Calculated properties

glassy SiO<sub>2</sub>, reaction Si-O + HBr → Si-Br + H-O of one molecule with one Si-O bond, one bond chosen for product stability, 1.62 Å long, coordination 4 O at the attacked Si and 2 Si at the leaving O, angle at that O 143° by PBE0-D3(BJ) on r2SCAN+rVV10 geometries (remark: barely checked against measurements; a learned potential made the glass; probably about 0.2 eV too low, to judge by coupled cluster on molecules) => transition-state energy (relative to the free gas and the empty glass) 1.08 eV, activation barrier (from the molecule's lowest state beside the bond) 1.41 eV